First-principles data

crystal & space group & system & method & remark & result \\
\hline
BiSnAu3In4 & P3m1 & Pb_In (site 2 of 4), 1 out of 16 & DFT-HSE06 & - & density of states within about 0.4 eV of the Fermi energy 0.313 states/eV per atom \\
InCu2Ba & R-3m & (11-20)-oriented surface, 4.5 Å thick layer & HISS+SOC & - & calculated bandgap energy 0.0 eV \\
Au2In3Sb2P3 & Cm & - & MACE-MPA-0 (machine-learned potential) & - & arithmetic mean of the Voigt and Reuss shear moduli 18.40 GPa; Hill-averaged Young's modulus 50.29 GPa; highest phonon frequency at q = 0 for the cell used in the calculation 193.1 cm⁻¹; isotropic Poisson ratio (VRH) 0.366; speed of sound (longitudinal, polycrystalline) 3.308 km/s; isotropic aggregate VS 1.518 km/s \\
V7Ge & I4/mmm & (100)-oriented surface, 4.2 Å thick layer & DFT-PBEsol & - & work function 4.5 eV \\
W5Ta7 & Cmmm & neutral Ta_W (next to 8 Ta), 24-atom simulation cell, W-rich chemical potentials & mBEEF & doubtful: it includes the strain energy of another functional's geometry & formation energy 0.3 eV \\
MoYN3 & C2/c & - & DFT-HSE06 & - & calculated bandgap energy 3.0 eV \\
Bi2YLa & R-3m & P_Bi, 1 out of 14 & DFT-r2SCAN & - & energy of substitution -0.8 eV \\
Fe13Ge3 & Pm-3m & - & SCAN+rVV10 & doubtful: it includes the strain energy of another functional's geometry & E_form -0.1 eV/atom \\
Sc5SbTe4 & I4/m & Br_Te, 1 out of 12 & r2SCAN+SOC & doubtful: it includes the strain energy of another functional's geometry & energy of substitution 0.6 eV \\
Al2Co3Mo3 & R32 & (10-10)-oriented surface, 6.0 Å thick layer & HSE12s & - & calculated bandgap energy 0.0 eV \\
FeTeO3F & P21/c & (001)-oriented surface, 18.5 Å thick layer & DFT-HSE06 & not the ground state & highest spin magnetic moment among all atomic sites 4.169 μ_B \\
1T-platinum disulphide & - & vanadium dopant on a platinum site, 16.7% V substitution & DFT (LDA) & - & highest spin magnetic moment among all atomic sites 1.253 μ_B \\
Ga3In3As4Sb2 & Pm & - & DFT-HSE06 & - & calculated maximum gap around the Fermi energy 0.240 eV; calculated energy of the lowest unoccupied state relative to the highest occupied state 0.240 eV \\
RbHI2 & I4/mcm & - & r2SCAN-L & doubtful & hole effective mass (harmonic mean over directions) 0.932 m_0 \\
Sn3Ge2Si & I-4m2 & (100)-oriented surface, 8.6-Å-thick slab passivated with hydrogen & DFT-r2SCAN & - & distance between the slab's top and bottom atomic planes, not counting H 6.418 Å; closest contact distance among atoms other than hydrogen 2.590 Å \\
GaRhSr2 & R3m & Sn_Ga, 1 out of 7 & PET-OMat-S (machine-learned potential) & - & energy of substitution 0.0 eV \\
Hf2InCuO6 & R3 & neutral Hf_i, pure-element reservoirs, 70-atom supercell & rVV10 & - & formation energy -0.1 eV \\
Al2In3P2As3 & Imm2 & (100)-oriented surface, 6.2 Å thick layer & DFT-HSE06 & - & specific surface energy 0.7 J/m2 \\
Cs2PtF6 (caesium hexafluoroplatinate(IV)) & Fm-3m & (110)-oriented surface, 6.3 Å thick layer & DFT-PBEsol & - & ionisation energy 6.5 eV \\
AlAuScLi & F-43m & - & PET-OMat-S (machine-learned potential) & without LO-TO splitting & ω_max(Γ) 363 cm⁻¹ \\
SnMnSb2O8 & Cmmm & neutral Sn_Sb, 24-atom supercell & r2SCAN+rVV10 & not the ground state & density of states within about 0.4 eV of the Fermi energy 0.124 states/eV per atom; degree of spin polarisation around EF 92.50 %; total spin magnetic moment of the cell 8.982 μ_B; highest spin magnetic moment among all atomic sites 4.104 μ_B \\
TiNb2Mo3 & P4/mmm & - & DFT-PBEsol & - & atomic volume 16 Å3/atom \\
Ti4BN2 & Cmcm & Se_B, 1 out of 6 & DFT-PBEsol & - & density of states within about 0.4 eV of the Fermi energy 0.450 states/eV per atom \\
Sn2Pb3MgTe6 & P-1 & Bi_Te (next to 3 Pb and 3 Sn), 1 out of 18 & DFT-HSE06 & - & calculated maximum gap around the Fermi energy 0.694 eV; calculated energy of the lowest unoccupied state relative to the highest occupied state 0.000 eV \\
TaAu2Cu & - & (110) film, about 8 Å thick, with Li for the outermost Au & DFT-r2SCAN & - & work function 3.4 eV \\
CdAs2 (cadmium diarsenide) & P21/c & (010)-oriented surface, 8.0 Å thick layer & DFT-PBEsol & - & ionisation energy 4.5 eV \\
Al2Pt3La & P6/mmm & - & DFT-HSE06 & - & density of states within about 0.4 eV of the Fermi energy 0.297 states/eV per atom \\
ZnBeTe2 & Pna21 & - & HLE17 & - & hole effective mass (harmonic mean over directions) 0.406 m_0 \\
In3GaTe3Se & Cm & I substituting for Te (site 2 of 2), 8.33% I & DFT (LDA) & - & calculated energy of the lowest unoccupied state relative to the highest occupied state 0.000 eV \\
YIr3B2 & P6/mmm & S substituting for B, 1 in 12 & OFR2 & - & density of states within about 0.4 eV of the Fermi energy 0.329 states/eV per atom \\
KAgF4 (potassium tetrafluoroargentate) & I4/mcm & - & DD-RSH-CAM & - & calculated maximum gap around the Fermi energy 8.258 eV; calculated energy of the lowest unoccupied state relative to the highest occupied state 8.258 eV \\
Pt5S3Se5Te2 & P3m1 & - & r2SCAN+rVV10 & - & density of states within about 0.4 eV of the Fermi energy 0.231 states/eV per atom \\